{"compound": "BaP2F12", "space_group": "P-3m1", "method": "DD-r2SCANH with spin-orbit coupling", "offset of the lowest direct gap above the band gap computed with DD-r²SCANH [eV]": 0.04}
{"compound": "AuAg3Br6", "space_group": "P2/m", "method": "HSEsol", "magnetic moment [Bohr magnetons per atom]": 0.00}
{"compound": "BiIn2", "space_group": "P6_3/mmc", "method": "DFT-r2SCAN", "density ρ [g/cm^3]": 8.38, "E_hull (compound itself excluded from the hull) [meV atom⁻¹]": 85, "atomisation energy per atom [eV atom⁻¹]": 2.33, "density of states at the Fermi level [per eV per atom]": 0.42}
{"compound": "vacancy-ordered double perovskite Cs2TeI6", "method": "r2SCAN+rVV10", "density ρ [g/cm^3]": 4.81, "E_hull (compound itself excluded from the hull) [meV atom⁻¹]": -82, "atomisation energy per atom [eV atom⁻¹]": 2.37, "measured": "density = 4.83 g/cm³ (K2PtCl6 type, calculated from X-ray cell, X-ray powder diffraction)"}
{"compound": "Na2SiN2", "space_group": "Ibam", "method": "DFT-HSE06", "E_hull (compound itself excluded from the hull) [meV atom⁻¹]": 13}
{"compound": "rock-salt CdSe", "method": "DFT-r2SCAN", "shear modulus G [GPa]": 34, "E [GPa]": 88, "measured": "CdSe (P63mc): shear modulus = 15.3 GPa, Young's modulus = 41 GPa (polycrystal, 298 K)"}
{"compound": "CrF2", "space_group": "Pbca", "method": "r2SCANh", "calculated direct band gap [eV]": 3.19, "density ρ [g/cm^3]": 4.06, "measured": "CrF2 (P21/c): density = 3.79 g/cm³ (298 K)"}
{"compound": "Y4Mg2Se3S5", "space_group": "Cm", "method": "DFT-r2SCAN", "density ρ [g/cm^3]": 3.67, "atomisation energy per atom [eV atom⁻¹]": 5.13}